Simulation summary

Task: estimate the HSE06 result for rhombohedral Ba₂PtNi₃ (space group R-3m, rhombohedral) (-1% uniaxial strain along [0001]).
Answer: density of electronic states g(E) within roughly 0.2 eV on either side of the Fermi level 0.127 states/eV per atom, energy relative to the unstrained structure 0.502 meV/atom and uniaxial stress (tension positive) -0.876 GPa